{"compound": "aluminum nitride", "system": "Co_{i}, defect charge +1, spin moment 2 μ_B, concentration 1·10²⁰ cm⁻³, neglecting scattering by free electrons and holes", "method": "HSE06 (partly with r2SCAN force constants) + T-matrix and Boltzmann transport", "remark": "the same calculation in r2SCAN missed its lab check on dopants that give free carriers; the defect's scattering is probably a little low; leaves out scattering by the defect's spin or reorientation", "mean phonon-defect scattering rate (2 THz) [ns⁻¹]": 0.76, "mean phonon-defect scattering rate (3 THz) [ns⁻¹]": 5.4, "mean phonon-defect scattering rate (4 THz) [ns⁻¹]": 40, "mean phonon-defect scattering rate (6 THz) [ns⁻¹]": 130, "mean phonon-defect scattering rate (8 THz) [ns⁻¹]": 110, "mean phonon-defect scattering rate (12 THz) [ns⁻¹]": 120}
{"compound": "aluminum arsenide", "system": "F_{i}, q = -1, defect density 1×10²⁰ cm⁻³, without phonon-carrier scattering", "method": "HSE06 (partly with r2SCAN force constants) + T-matrix and Boltzmann transport", "remark": "the same calculation in r2SCAN missed its lab check on dopants that give free carriers; the defect's scattering is probably a little low", "mean phonon-defect scattering rate (0.5 THz) [ns⁻¹]": 0.017, "mean phonon-defect scattering rate (1 THz) [ns⁻¹]": 0.31, "mean phonon-defect scattering rate (1.5 THz) [ns⁻¹]": 2.0, "mean phonon-defect scattering rate (2 THz) [ns⁻¹]": 16, "mean phonon-defect scattering rate (3 THz) [ns⁻¹]": 65, "mean phonon-defect scattering rate (4 THz) [ns⁻¹]": 53}
{"compound": "beta-gallium(III) oxide", "space_group": "C2/m", "system": "Rh_{Ga}, 1 × 10²⁰ charge-neutral defects per cm³ on octahedral gallium sites", "method": "HSE06 (partly with r2SCAN force constants) + T-matrix and Boltzmann transport", "remark": "the same calculation in r2SCAN missed its lab check", "mean phonon-defect scattering rate (1.5 THz) [ns⁻¹]": 0.50, "mean phonon-defect scattering rate (2 THz) [ns⁻¹]": 1.7, "mean phonon-defect scattering rate (3 THz) [ns⁻¹]": 5.2, "mean phonon-defect scattering rate (4 THz) [ns⁻¹]": 22, "mean phonon-defect scattering rate (6 THz) [ns⁻¹]": 27}
{"compound": "indium arsenide", "system": "Sn_{As}, defect charge +1, spin moment 2 μ_B, concentration 1·10²⁰ cm⁻³, neglecting scattering by free electrons and holes", "method": "PBEsol (partly with r2SCAN force constants) + T-matrix and Boltzmann transport", "remark": "the same calculation in r2SCAN missed its lab check on dopants that give free carriers; the defect's scattering is probably a little low; leaves out scattering by the defect's spin or reorientation; rough, as its electronic state depends on the k-points; the host's gap nearly or wholly closes in this functional", "mean phonon-defect scattering rate (0.5 THz) [ns⁻¹]": 0.35, "mean phonon-defect scattering rate (1 THz) [ns⁻¹]": 31, "mean phonon-defect scattering rate (1.5 THz) [ns⁻¹]": 70, "mean phonon-defect scattering rate (2 THz) [ns⁻¹]": 71}
{"compound": "corundum (aluminum oxide)", "system": "Si_{i}, q = +2, defect density 1×10²⁰ cm⁻³, without phonon-carrier scattering", "method": "PBEsol (partly with r2SCAN force constants) + T-matrix and Boltzmann transport", "remark": "the same calculation in r2SCAN missed its lab check on dopants that give free carriers; the defect's scattering is probably a little low", "mean phonon-defect scattering rate (2 THz) [ns⁻¹]": 3.3, "mean phonon-defect scattering rate (3 THz) [ns⁻¹]": 21, "mean phonon-defect scattering rate (4 THz) [ns⁻¹]": 110, "mean phonon-defect scattering rate (6 THz) [ns⁻¹]": 380, "mean phonon-defect scattering rate (8 THz) [ns⁻¹]": 310, "mean phonon-defect scattering rate (12 THz) [ns⁻¹]": 270}
{"compound": "zinc telluride", "system": "Si_{Te}, q = -2, defect density 1×10²⁰ cm⁻³, without phonon-carrier scattering", "method": "r2SCAN + T-matrix and Boltzmann transport", "remark": "this method missed its lab check on dopants that give free carriers; the defect's scattering is probably a little low; the change in the bonds probably reaches beyond the atoms calculated", "mean phonon-defect scattering rate (0.5 THz) [ns⁻¹]": 0.068, "mean phonon-defect scattering rate (1 THz) [ns⁻¹]": 1.3, "mean phonon-defect scattering rate (1.5 THz) [ns⁻¹]": 34, "mean phonon-defect scattering rate (2 THz) [ns⁻¹]": 50}
{"compound": "3C-silicon carbide", "system": "Mn_{i}, defect charge +2, spin moment 5 μ_B, concentration 1·10²⁰ cm⁻³, neglecting scattering by free electrons and holes", "method": "PBEsol (partly with r2SCAN force constants) + T-matrix and Boltzmann transport", "remark": "the same calculation in r2SCAN missed its lab check on dopants that give free carriers; the defect's scattering is probably a little low; leaves out scattering by the defect's spin or reorientation", "mean phonon-defect scattering rate (2 THz) [ns⁻¹]": 0.42, "mean phonon-defect scattering rate (3 THz) [ns⁻¹]": 2.7, "mean phonon-defect scattering rate (4 THz) [ns⁻¹]": 12, "mean phonon-defect scattering rate (6 THz) [ns⁻¹]": 170, "mean phonon-defect scattering rate (8 THz) [ns⁻¹]": 140, "mean phonon-defect scattering rate (12 THz) [ns⁻¹]": 110}
{"compound": "zinc-blende BP", "space_group": "F-43m", "system": "H on P's site, charge +2, H relaxed off the site, no free-carrier scattering, 1e20 defects/cm³", "method": "r2SCAN + T-matrix and Boltzmann transport", "remark": "this method missed its lab check on dopants that give free carriers", "mean phonon-defect scattering rate (1.5 THz) [ns⁻¹]": 0.38, "mean phonon-defect scattering rate (2 THz) [ns⁻¹]": 1.2, "mean phonon-defect scattering rate (3 THz) [ns⁻¹]": 6.3, "mean phonon-defect scattering rate (4 THz) [ns⁻¹]": 21, "mean phonon-defect scattering rate (6 THz) [ns⁻¹]": 140, "mean phonon-defect scattering rate (8 THz) [ns⁻¹]": 200}